Simulation summary

| Crystal | Space group | System | Method | Result |
|---|---|---|---|---|
| ordered Bi2Te0.5S2.5 | C2/m, monoclinic | - | HSE06 with spin–orbit coupling | undoped conductivity over relaxation time (best conducting, 300 K) 0.0095 ×10¹⁸ per Ω m s; undoped conductivity over relaxation time (best conducting, 600 K) 0.70 ×10¹⁸ per Ω m s; undoped conductivity over relaxation time (best conducting, 900 K) 3.6 ×10¹⁸ per Ω m s; undoped conductivity over relaxation time (second, 300 K) 0.0046 ×10¹⁸ per Ω m s; undoped conductivity over relaxation time (second, 600 K) 0.47 ×10¹⁸ per Ω m s; undoped conductivity over relaxation time (second, 900 K) 2.8 ×10¹⁸ per Ω m s |
| Ga4Sb3As | I-42m | - | r²SCAN+rVV10 | rms displacement at 298 K (Ga, c) 0.103 Å; rms displacement at 298 K (Ga, perpendicular to c) 0.103 Å; rms displacement at 298 K (Sb, c) 0.095 Å; rms displacement at 298 K (Sb, perpendicular to c) 0.096 Å; rms displacement at 298 K (As, c) 0.092 Å; rms displacement at 298 K (As, perpendicular to c) 0.094 Å |
| yttrium rhodium germanide YRh2Ge2 | I4/mmm, tetragonal | - | r²SCAN | rms displacement along one axis at 0 K (Y) 0.041 Å; rms displacement along one axis at 0 K (Rh) 0.034 Å; rms displacement along one axis at 0 K (Ge) 0.038 Å |
| Cd2ZnS3 | Imm2 | - | r²SCAN | largest longitudinal e 0.30 C/m²; largest longitudinal d 4.8 pC/N; largest shear d 8.6 pC/N; size of hydrostatic d 0.2 pC/N; largest longitudinal g 57.9 mV m/N; largest thickness coupling k2 1.0 % |
| InVO(PO4) | P-1 | at 600 K | r²SCAN+U | cubic forces at classical thermal displacements percent of harmonic 20; four phonon percent of heat carrying phonons scattering 13; tunnelling percent of conductivity 19 |
| Rb2SiS3 | C2/m, monoclinic | hole transport | r²SCAN with spin–orbit coupling | Seebeck coefficient at 300 K (doping 1e+18 per cm³) 682 μV/K; Seebeck coefficient at 300 K (doping 1e+19 per cm³) 485 μV/K; Seebeck coefficient at 300 K (doping 1e+20 per cm³) 293 μV/K; Seebeck coefficient at 300 K (doping 1e+21 per cm³) 123 μV/K |
| neodymium phosphide NdP5 | P21/m, monoclinic | - | r²SCAN | electronic permittivity 11.2; ionic permittivity 2.28; refractive index 3.35; birefringence 0.212; reflectance below the gap 0.291; electronic polarisability 23.9 Å³ per formula unit |
| potassium iodate (KIO3) | R3c, rhombohedral | - | r²SCAN | largest longitudinal e 1.36 C/m²; largest longitudinal d 73.5 pC/N; largest shear d 66.3 pC/N; size of hydrostatic d 47.4 pC/N; largest longitudinal g 436 mV m/N; largest thickness coupling k2 47.0 % |